Calculated properties

the gas-phase dissociation MoO2(OMe)⁻ → MoO(OMe)⁻ + O by ωB97M-V//ωB97X-D3(BJ) (remark: not checked against measurements) => E_diss at 0 K 7.03 eV